crystal & case & functional & remark & result \\
\hline
low-density amorphous structure of InGaZnO$_4$ at 5.53 grams per cubic centimetre & Zn atom (bonded to 4 O; to 5 O without the defect; 2.38 Å from the defect) at an O vacancy holding one H (charge -1; as H on metal; the missing O was bonded to 1 In, 1 Ga and 2 Zn; nearest metals Zn at 1.9 Å, Ga at 1.9 Å, In at 2.3 Å, Zn at 2.4 Å and Ga at 3.5 Å) & LAK on r²SCAN geometries & such values missed their lab check; a learned potential made the glass; it may ionize in a larger cell; metals trap two of the electrons, and in HSE06 such forms are almost never as stable as charge +1 & C_Q (e²qQ/h) of ⁶⁷Zn -15.6 MHz \\
amorphous phase of In-Ga-Zn-O with 1:1:2 cation stoichiometry & Zn atom (bonded to 4 O; 3.19 Å from the defect) at an O vacancy holding two H (charge 0; as two H on metals; the missing O was bonded to 2 In and 2 Zn; nearest metals Zn at 1.8 Å, In at 2.2 Å, In at 2.4 Å, Zn at 3.0 Å and Ga at 3.4 Å) & HSE06 on r²SCAN geometries & such values missed their lab check; a learned potential made the glass & C_Q (e²qQ/h) of ⁶⁷Zn -16.7 MHz \\
amorphous phase of In-Ga-Zn-O with 4:2:3 cation stoichiometry & Zn atom (bonded to 4 O; to 5 O without the defect; 2.67 Å from the defect) at interstitial H (charge +1; as a hydroxyl; nearest metals Zn at 2.3 Å, In at 2.4 Å, Ga at 2.5 Å, Zn at 2.7 Å and In at 3.0 Å) & r2SCAN & such values missed their lab check; a learned potential made the glass; includes a lasting rearrangement of the glass; the sign means little, as η is near 1 & C_Q (e²qQ/h) of ⁶⁷Zn -9.4 MHz; asymmetry parameter η of the electric field gradient tensor 0.99 \\
amorphous In-Ga-Zn oxide (In:Ga:Zn = 5:1:3) & Zn atom (neighbours O at 1.82, 1.84 and 1.99 Å; nearest metal Ga at 2.78 Å; 2.66 Å from the defect) at an O vacancy (charge +2; the missing O was bonded to 1 Ga and 2 Zn; nearest metals Zn at 2.4 Å, Ga at 2.5 Å, Zn at 2.7 Å, Zn at 3.0 Å and Zn at 3.4 Å) & LAK on r²SCAN geometries & such values missed their lab check; a learned potential made the glass; includes a lasting rearrangement of the glass & C_Q (e²qQ/h) of ⁶⁷Zn 49.9 MHz; asymmetry parameter η of the electric field gradient tensor 0.79 \\
amorphous phase of In-Ga-Zn-O with 1:3:6 cation stoichiometry & Zn atom (bonded to 5 O at 1.97 to 2.47 Å), defect-free, melt-quenched sample 1 & r2SCAN & such values missed their lab check; a learned potential made the glass & C_Q (e²qQ/h) of ⁶⁷Zn -21.2 MHz; asymmetry parameter η of the electric field gradient tensor 0.30 \\
amorphous indium-zinc oxide (1:3 In:Zn) & Zn atom (neighbours O at 1.97, 1.98 and 2.03 Å; H at 1.68 Å; nearest metal Zn at 2.91 Å; 1.68 Å from the defect) at an O vacancy holding one H (charge +1; as H on metal; the missing O was bonded to 1 In and 3 Zn; nearest metals Zn at 2.0 Å, Zn at 2.0 Å, In at 2.4 Å, Zn at 2.4 Å and Zn at 3.2 Å) & LAK on r²SCAN geometries & such values missed their lab check; a learned potential made the glass & C_Q (e²qQ/h) of ⁶⁷Zn 12.4 MHz; asymmetry parameter η of the electric field gradient tensor 0.33 \\
amorphous Ga-Zn oxide (Ga:Zn = 1:1) & Zn atom (bonded to 5 O; 3.14 Å from the defect) at an O vacancy (charge 0; the missing O was bonded to 3 Ga; nearest metals Ga at 1.5 Å, Ga at 1.7 Å, Ga at 2.7 Å, Zn at 3.1 Å and Zn at 3.2 Å) & LAK on r²SCAN geometries & such values missed their lab check; a learned potential made the glass & C_Q (e²qQ/h) of ⁶⁷Zn 12.9 MHz \\
amorphous phase of In-Ga-Zn-O with 2:1:1 cation stoichiometry & Zn atom (bonded to 5 O at 2.00 to 2.21 Å), defect-free, melt-quenched sample 6 & r2SCAN & such values missed their lab check; a learned potential made the glass; the sign means little, as η is near 1 & C_Q (e²qQ/h) of ⁶⁷Zn -17.0 MHz; asymmetry parameter η of the electric field gradient tensor 0.98 \\
amorphous indium-zinc oxide (1:5 In:Zn) & Zn atom (bonded to 4 O; 2.92 Å from the defect) at interstitial H (charge -1; as a hydroxyl; nearest metals Zn at 2.4 Å, Zn at 2.4 Å, Zn at 2.6 Å, Zn at 2.8 Å and Zn at 2.9 Å) & r2SCAN & such values missed their lab check; a learned potential made the glass; it may ionize in a larger cell; metals trap two of the electrons, and in HSE06 such forms are almost never as stable as charge +1; includes a lasting rearrangement of the glass & C_Q (e²qQ/h) of ⁶⁷Zn -28.4 MHz; asymmetry parameter η of the electric field gradient tensor 0.89 \\
amorphous phase of In-Ga-Zn-O with 1:1:4 cation stoichiometry & Zn atom (bonded to 4 O at 1.94 to 2.11 Å), defect-free, melt-quenched sample 4 & HSE06 on r²SCAN geometries & such values missed their lab check; a learned potential made the glass & C_Q (e²qQ/h) of ⁶⁷Zn 20.1 MHz \\
amorphous In-Ga-Zn oxide (In:Ga:Zn = 2:1:2) & Zn atom (bonded to 4 O; 2.56 Å from the defect) at interstitial H (charge +1; as a hydroxyl; nearest metals Zn at 2.4 Å, In at 2.5 Å, Ga at 2.5 Å, Ga at 2.5 Å and Zn at 2.6 Å) & HSE06 on r²SCAN geometries & such values missed their lab check; a learned potential made the glass & C_Q (e²qQ/h) of ⁶⁷Zn -21.4 MHz \\
amorphous Ga-Zn oxide (Ga:Zn = 1:5) & Zn atom (bonded to 4 O; 3.64 Å from the defect) at interstitial H (charge -1; as H on metal; nearest metals Zn at 1.6 Å, Zn at 1.7 Å, Zn at 2.2 Å, Zn at 2.8 Å and Zn at 3.2 Å) & HSE06 on r²SCAN geometries & such values missed their lab check; a learned potential made the glass; usually not the lowest form at this charge; includes a lasting rearrangement of the glass & C_Q (e²qQ/h) of ⁶⁷Zn -13.5 MHz \\